First-principles data

reaction of SiF4 with SiH2Cl2 to form SiHCl2SiF3 and HF in the gas phase
functional: transition-state theory with Eckart tunneling on r2SCAN-D4//ωB97X-D3(BJ)
remark: not checked against measurements
log₁₀[k∞(100 °C)/(cm³ molec⁻¹ s⁻¹)]: -52.8
log₁₀[k∞(200 °C)/(cm³ molec⁻¹ s⁻¹)]: -44.6
log₁₀[k∞(300 °C)/(cm³ molec⁻¹ s⁻¹)]: -39.2
log₁₀[k∞(400 °C)/(cm³ molec⁻¹ s⁻¹)]: -35.3

vapor-phase ligand metathesis of MoO2Br2 with Ga(CH3)3 giving MoO2(CH3)Br and Ga(CH3)2Br
functional: ωB97M-V//ωB97X-D3(BJ)
remark: not checked against measurements
ΔH of reaction at 298 K: -38.2 kJ mol⁻¹
ΔG of reaction at 100 °C and 1 bar: -42.2 kJ mol⁻¹
ΔG of reaction at 200 °C and 1 bar: -43.7 kJ mol⁻¹
ΔG of reaction at 300 °C and 1 bar: -45.3 kJ mol⁻¹
ΔG of reaction at 400 °C and 1 bar: -47.0 kJ mol⁻¹

unmodified titanium (0001), ordered monolayer of the phosphonic acid C8H19O3P (R-PO(OH)2 → RPO3H* + ½ H2, R = octyl), 3.37 molecules per nm², 1 per cell
functional: BEEF-vdW on rev-vdW-DF2 geometries
remark: not checked against measurements; r2SCAN+rVV10's magnetism here may be an artefact
substrate work function before coating: 4.53 eV

C grain boundary diffusion along the Σ9 (221)[1-10] symmetric tilt boundary in fcc Cu
functional: PBEsol
remark: the same calculation in r2SCAN missed its lab check
Ea along [1-10], with any defect formation energy included: 0.37 eV
Ea along [11-4], with any defect formation energy included: 1.24 eV
change in diffusion activation energy from bulk to boundary (direction of lowest activation energy): -0.82 eV
lowest grain-boundary diffusion activation energy relative to bulk, including the segregation energy: -1.57 eV

pristine (001) facet of m-HfO2, C atom (in C5H7O2; bonded to 3 H and C; one of 2 alike) of reacted acetylacetone (enol) (split into C5H7O2 (on Hf) and H (on O)), coverage 0.95 per nm²
functional: PBEsol ΔSCF on r2SCAN+rVV10 geometries
remark: not checked against measurements; the surface is metastable, as it has a lower form; other products may be lower
ΔBE(C 1s) relative to the C bonded to 3 H and C in gaseous acacH, average of 2 such atoms: -0.13 eV

in-diffusion of H at ferromagnetic Co(0001), the most weakly bound atom of an adsorbed layer of 14.7 H atoms/nm² (7 per cell), with the others left on the surface, from its most stable site on the surface to that up to 2.15 Å deep, no tunneling
functional: RPBE + harmonic transition-state theory on rescaled rev-vdW-DF2 geometries and vibrations
remark: not checked against measurements; the saddle leads to a state with another adatom moved
rate constant at 200 °C expressed as log₁₀(k/s⁻¹): 5.2
rate constant at 300 °C expressed as log₁₀(k/s⁻¹): 6.6
rate constant at 400 °C expressed as log₁₀(k/s⁻¹): 7.6

Mo [Im-3m], ordered alloy with Si on 1 of 16 Mo sites, neutral Mo15Si cell of symmetry Pm-3m, in tension along [100], other stresses relaxed
functional: r2SCAN
lateral strain ε_lat normal to the plane containing the load axis and [010] at 1% longitudinal tensile strain: -0.3 %
lateral strain ε_lat normal to the plane containing the load axis and [010] at 2.5% longitudinal tensile strain: -0.7 %
lateral strain ε_lat normal to the plane containing the load axis and [010] at 5% longitudinal tensile strain: -1.3 %
lateral strain ε_lat normal to the plane containing the load axis and [010] at 7.5% longitudinal tensile strain: -2.0 %
lateral strain ε_lat normal to the plane containing the load axis and [010] at 10% longitudinal tensile strain: -2.8 %
lateral strain ε_lat normal to the plane containing the load axis and [010] at 12.5% longitudinal tensile strain: -3.6 %

vacancy on a Si site near the interface of pseudomorphic Ge on (001) Si, 2.1 Å into the Si from interface 1, at a site bonded to 4 Si
functional: HSE06
remark: one site in one model; one charge is only metastable; the defect moves or rebonds away from this site; a nearby site is lower; a lower state of another sort isn't counted; this method missed its lab check; includes rebonding
vertical CTL (0 → -1) referenced to the Ge VBM: 0.02 eV
vertical CTL (-1 → 0) referenced to the Ge VBM: -0.26 eV
mass-weighted displacement ΔQ between charge states 0 and -1: 12.9 amu^½ Å